Simulation summary

crystal	case	theory	remark	result
gas-phase reaction ZnH(OiPr) → Zn + iPrOH	-	CCSD(T)//PBE0-D3(BJ)	not checked against measurements	enthalpy of activation, ΔH‡, at T = 298 K for one step 258.0 kJ/mol
the gas-phase reaction WCl5 + Si(OH)(NH2)3 → W(OSi(NH2)3)Cl4 + HCl	second reactant: a molecular model of a silanol on nitride; surface modeled: silicon nitride	ωB97M-V//ωB97X-D3(BJ)	not checked against measurements; strong spin-orbit coupling is left out	Δ‡H at 298 K (doublet PES, referenced to separated reactants) -29.0 kJ/mol
reaction of SiCl₄ with H₂O₂ to form SiCl₃OOH and HCl in the gas phase	-	r²SCAN-D4//ωB97X-D3(BJ)	the same calculation in ωB97M-V missed its lab check on activation energies	enthalpy of activation at 298 K (singlet pathway, from separated reactants) 82.0 kJ/mol
the gas-phase reaction SiBr2I2 → SiBr2 + I2	-	PBE0-D3(BJ)	the same calculation in ωB97M-V missed its lab check on main-group barriers	ΔH‡ at 298 K for one step 289.3 kJ/mol; entropy of activation at 298 K and 1 bar for a single step 10 J/(mol K)
gas-phase NH₃ activation by Ru(C₆H₆) through oxidative addition to yield RuH(C₆H₆)(NH₂)	-	r²SCAN-D4//ωB97X-D3(BJ) (ωB97X-V for some structures)	the same calculation in ωB97M-V missed its lab check on activation energies	enthalpy of activation at 298 K (singlet pathway, from separated reactants) -9.4 kJ/mol
gas-phase reaction CH3NCHC(CH2)OH → CH2CCHNCH2 + H2O	-	r²SCAN-D4//PBE0-D3(BJ)	the same calculation in ωB97M-V missed its lab check on main-group barriers	ΔH‡ at 298 K for one step 320.4 kJ/mol
the gas-phase reaction Al(CH3)Br2 → AlBr + CH3Br	-	ωB97M-V//PBE0-D3(BJ)	this method missed its lab check on main-group barriers; the program warned about an electronic state	ΔH‡ at 298 K for one step 415.1 kJ/mol
the gas-phase reaction Sr(OEt)2 → Sr(OH)(OEt) + C2H4	-	PBE0-D3(BJ)	not checked against measurements	enthalpy of activation, ΔH‡, at T = 298 K for one step 247.6 kJ/mol; ΔS‡ (298 K, 1 bar), one step -5 J/(mol K)
reaction BCl₃(g) + SiHCl₃(g) → BCl₂SiCl₃(g) + HCl(g)	-	PW6B95-D3(BJ)//ωB97X-D3(BJ)	not checked against measurements	enthalpy of activation at 298 K (singlet pathway, from separated reactants) 184.9 kJ/mol
the gas-phase reaction HCOOH → H2O + CO	-	r²SCAN-D4//PBE0-D3(BJ)	the same calculation in ωB97M-V missed its lab check on main-group barriers	ΔH‡ at 298 K for one step 269.2 kJ/mol
the gas-phase reaction Hf(nPr)Cl3 → HfHCl3 + propene	-	ωB97M(2)//PBE0-D3(BJ)	not checked against measurements; the saddle lies below the separated products	enthalpy of activation, ΔH‡, at T = 298 K for one step 115.3 kJ/mol
the gas-phase ligand exchange MoCl5 + Si2H6 → MoHCl4 + SiH3SiH2Cl	-	r²SCAN-D4//ωB97X-D3(BJ)	not checked against measurements	Δ‡H at 298 K (doublet PES, referenced to separated reactants) 52.5 kJ/mol